First-principles data

Mg2VO4 (space group Fd-3m), Cr substituting for V, 1 in 4
functional: optB88-vdW
density of states within about 0.4 eV of the Fermi level: 0.363 states/eV per atom
spin polarisation near the Fermi level: 99.06 %
net spin moment of the cell: 5 μB
largest spin moment on one atom: 1.905 μB

trigonal C1 Hf1 W1 (space group P31m), niobium substituting for tungsten (Nb$_{\mathrm{W}}$), 11.1% Nb substitution
functional: PBEsol
density of states within about 0.4 eV of the Fermi level: 0.500 states/eV per atom